Computed values

Compound & Symmetry & Case & Method & Result & lab value \\
\hline
InAlSb2 & I-42d & start: r²SCAN & GW (G0W0 from r2SCAN) & calculated band gap 1.40 eV & - \\
Cu3VO6 & Cmc2_1, no. 36 & - & r2SCAN+U, with HSE06's ε∞ & static dielectric constant 11.5 & - \\
rhombohedral perovskite potassium niobium oxide & - & - & r2SCAN+rVV10 & density 4.65 g/cm³; energy above competing phases -91 meV/atom; cohesive energy 6.06 eV/atom & KNbO3 (Amm2): density 4.64 g/cm³ (298 K) \\
rhombohedral yttrium oxide fluoride & - & temperature: 300, grain: 20 & r2SCAN meta-GGA & lattice thermal conductivity along c at 300 K by the Boltzmann equation in r2SCAN 5.86 W/(m K) & - \\